Calculated properties

| compound | space group | case | functional | remark | result |
|---|---|---|---|---|---|
| monoclinic hafnium(IV) oxide | - | Rh interstitial (Rh_{i}), in the q = +1 charge state | DFT (r2SCAN) | such values missed their lab check, which had only other elements; the frozen core may make Hf's shifts 10 to 20% too large | initial-state chemical shift of the Hf 4f binding energy with respect to the defect-free host, averaged over 2 atoms located 2.5 Å from the center of the defect 0.19 eV; initial-state chemical shift of the Hf 4f binding energy with respect to the defect-free host, averaged over 2 atoms located 2.9 Å from the center of the defect 0.41 eV; initial-state chemical shift of the Hf 4f binding energy with respect to the defect-free host, averaged over 2 atoms located 3.3 Å from the center of the defect 0.27 eV |
| HfZrO4 | Pc | Mg on Hf's site next to a vacancy of O, polar orthorhombic phase, Hf and Zr in alternate (001) planes, charge 0, on the O site with 2 Hf at 2.04 to 2.13 Å and 1 Zr at 2.17 Å | DFT (r2SCAN) | such values missed their lab check, which had only other elements; the frozen core may make Hf's shifts 10 to 20% too large | initial-state shift in Hf 4f core-electron binding energy (ΔCEBE) from its perfect-crystal value, for a single atom 3.2 Å from the defect center -0.01 eV |